[r2SCAN] NiPdSi (space group P-62m, hexagonal): volume per atom = 12.4 Å³/atom
[r2SCAN] PmCu3S3 (space group R-3, rhombohedral): volume per atom = 18.1 Å³/atom
[r2SCAN+rVV10] C7H8Br3N (space group P21/c, monoclinic): volume per atom = 12.4 Å³/atom
[r2SCAN] CsRb2Pb2F7 (space group C2/m): volume per atom = 22.8 Å³/atom